monoclinic hafnium oxide (space group P2₁/c), defect pair of a Sn dopant on a Hf site and the O vacancy, global-minimum configuration found for each charge state by HSE06 (remark: the supercell may bias an open shell's anisotropy; not checked against measurements) → CTL (0/-1) referenced to the valence band edge, cell volume changed hydrostatically by -1.5% 4.798 eV, CTL (0/-1) referenced to the valence band edge, cell volume changed hydrostatically by +1.5% 4.578 eV, CTL (0/-1) referenced to the valence band edge, +2% in-plane biaxial strain on (001) 4.531 eV, (0/-1) charge transition level above the VBM at -1% strain under uniaxial stress along [100] 4.756 eV, (0/-1) charge transition level above the VBM at +1% strain under uniaxial stress along [100] 4.573 eV
gaseous RhO2, name: rhodium dioxide by ωB97X-D3(BJ) → Rh Hirshfeld charge 0.61 e, charge on each oxygen atom by Hirshfeld partitioning -0.31 e, Hirshfeld spin population ρ_spin(Rh) 0.84, min. Hirshfeld spin on one O atom -0.07, highest Hirshfeld spin population among the oxygen atoms 0.22
Pca2₁ Hf₀.₅Zr₀.₅O₂ with 6.25% Ce on the cation sites, ε = +2% (biaxial), (111) film, Hf₁₅Zr₁₅Ce₂O₆₄ SQS supercell, uniform P reversal, oxygen moving across the cation planes via a Pbcm structure by PBEsol (remark: not checked against measurements) → barrier height for polarization switching 161.8 meV per formula unit, energy of the switched state referenced to the as-built state, dopants staying on the same sites -6.2 meV per formula unit, spontaneous polarisation along c, taken as half the switched charge 72.1 μC/cm²
the gas-phase dissociative electron attachment e⁻ + RuF2(OH) → RuF(OH)⁻ + F by r²SCAN-D4//ωB97X-D3(BJ) (remark: not checked against measurements; an electronic state is unsure) → thermochemical threshold at 0 K 2.18 eV
loss of one H atom from adsorbed RuH₂(PF₃) to the surface, forming RuH(PF₃)* and H*, on Al-terminated RuAl(100) by r²SCAN+rVV10//rev-vdW-DF2 (remark: this method puts whole depositions too far uphill) → reaction energy E_rxn, non-interacting separate adsorbates 0.97 eV
hydroxylated wurtzite ZnO(0001), with 5.6 bridging OH per nm², O atom (bonded to H and C, and to Zn of the surface; accepting an H bond from O, donating an H bond to O) of intact adsorbed EtOH, coverage 0.92 per nm² by HSE06 ΔSCF on r²SCAN+rVV10 geometries (remark: the slab has an unscreened polarization field; the slab's own field lowers the top's lines by roughly 0.2 eV against the substrate's; at best metastable, as a reacted form is lower; a bond of the surface opens) → O 1s core-level binding energy (CLBE, from the surface's pre-adsorption vacuum level, aligned to one measured peak) 535.50 eV, XPS chemical shift of O 1s from the substrate component 2.38 eV
reaction MeCpH* → (MeCp)* + H* on Al/Sc-terminated Al3Sc(111), MeCpH: 1-methylcyclopentadiene by harmonic transition-state theory on r²SCAN+rVV10//rev-vdW-DF2 (remark: the same calculation in rev-vdW-DF2 missed its lab check on barriers) → log10(kf/s⁻¹) at 200 °C 11.1, log10(kf/s⁻¹) at 300 °C 11.5, log10(kf/s⁻¹) at 400 °C 11.7, 300 °C reverse rate constant per site at unit coverages, log10(k/s⁻¹) 3.5, log10 of the reactive sticking coefficient at 300 °C 0.0
the reaction CH3C(O)2CC(CH)O* → CH3C(O)O* + CHC(C)O* on Ru(10-15) by harmonic transition-state theory on optB88-vdW//rev-vdW-DF2 (remark: the same calculation in rev-vdW-DF2 missed its lab check on barriers) → log10(kf/s⁻¹) at 200 °C 6.4, log10(kf/s⁻¹) at 300 °C 7.7, log10(kf/s⁻¹) at 400 °C 8.6, 300 °C reverse rate constant per site at unit coverages, log10(k/s⁻¹) -2.8
the gas-phase dissociative electron attachment e⁻ + PdI2 → PdI⁻ + I by ωB97M-V//ωB97X-D3(BJ) (remark: not checked against measurements) → thermochemical threshold at 0 K -0.86 eV
Os + Pb system (two neutral atoms in free space), lowest state found, a positive value means Pb is the positive end of the dipole by scalar-relativistic r²SCAN → dipole moment at a separation of 1 Å 0.44 D, dipole moment at a separation of 1.1 Å -0.44 D, dipole moment at a separation of 1.2 Å -0.57 D, dipole moment at a separation of 1.3 Å -0.24 D, dipole moment at a separation of 1.4 Å 0.28 D, dipole moment at a separation of 1.5 Å 0.90 D
interstitial Rh in amorphous InGaZnO₄, EF = Eg/2 above the VBM by PBEsol on r²SCAN geometries (remark: not checked against measurements; a learned potential made the glass) → stable charge state q 3 e
BH3 adsorbed on Rh(111) precovered with 23.8 B per nm², 1.01 nm² cell by optB88-vdW//rev-vdW-DF2 (remark: the same calculation in rev-vdW-DF2 missed its lab check on clean surfaces; the surface itself rearranges; the layer rearranges into a lower form than its reference; an adsorbed state may be short-lived; the layer has a lower arrangement that the search missed) → chemisorption or physisorption energy (negative if bound) -2.04 eV, shift in adsorption energy vs. the clean surface (positive if weaker) 0.40 eV
MoCl₅ on an unpassivated Si(100) wafer surface, p(2×2) with buckled dimers, coverage 0.85 × 10¹⁴ cm⁻², molecular state by ωB97M-V//r²SCAN+rVV10 (remark: the same calculation in r2SCAN+rVV10 missed its lab check; at best metastable, as a reacted form is lower in r2SCAN+rVV10) → E_slab+ads − E_slab − E_ads,free -5.42 eV
interstitial oxygen in amorphous indium zinc oxide (In:Zn = 1:1), at a site where it rests at charge 0 as a peroxide ion, with O bonded to Zn at 2.04 Å, In at 2.19 Å, In at 2.21 Å, and O bonded to Zn at 2.16 Å, In at 2.23 Å by HISS (remark: a learned potential made the glass; not checked against measurements, and a related check on crystals missed; one site in one model) → transition level ε(0/2-) measured down from the CBM 0.98 eV, transition level ε(0/2-) measured from the VBM 1.86 eV
the gas-phase dissociative ionization e⁻ + Si(OH)(OEt)3 → Si(OEt)3⁺ + OH + 2 e⁻ by ωB97M-V//ωB97X-D3(BJ) (remark: not checked against measurements) → thermochemical threshold at 0 K 11.63 eV
free-standing ZrO₂ slab (parent phase: polar orthorhombic Pca21, orientation: (001), cation layers: 6), polar along c, unpassivated, lateral cell optimized, areas and face polarities as cut by r²SCAN+rVV10 (remark: this method missed its lab check; the film left that phase as it relaxed, and what it became depends on the search) → relaxation of the metal-layer spacing d_1,2 compared with the bulk crystal (first layer on the positive side of the polarization) -3.8 %, relaxation of the metal-layer spacing d_2,3 compared with the bulk crystal (first layer on the positive side of the polarization) 12.8 %, relaxation of the metal-layer spacing d_3,4 compared with the bulk crystal (first layer on the positive side of the polarization) -4.3 %, relaxation of the metal-layer spacing d_4,5 compared with the bulk crystal (first layer on the positive side of the polarization) 12.8 %, relaxation of the metal-layer spacing d_5,6 compared with the bulk crystal (first layer on the positive side of the polarization) -3.7 %